Calculated properties

H2 adsorbed on Ru(10-15) precovered with 1.2 cymene per nm², 1.69 nm² cell, cymene: p-cymene | rev-vdW-DF2 (remark: an adsorbed state may be short-lived; it may split as it lands) | smallest bond length between H of the adsorbate and Ru of the surface 1.72 angstrom | d_H–H of the adsorbed species 0.95 angstrom
H atom adsorbed on Ru–Si-terminated CsCl-structured RuSi(110) bearing 12.3 O/nm², cell cross-section 0.97 nm^2 | rev-vdW-DF2 (remark: the surface itself rearranges; an adsorbed state may be short-lived; the layer has a lower arrangement that the search missed; the search may have missed a lower arrangement of the layer; may include a further rebuilding of the surface) | smallest bond length between H of the adsorbate and Ru of the surface 1.70 angstrom